DFT results

Q: What does DFT-r2SCAN give for W on In's site in wurtzite InN in P63mc (charge +3)?
A: The minimum principal value of the onsite force-constant tensor Φii of the tungsten atom is 42.9 eV/Å², the on-site IFC of W (intermediate axis) is 43.8 eV/Å² and the largest eigenvalue of the on-site force-constant matrix of W is 43.8 eV/Å².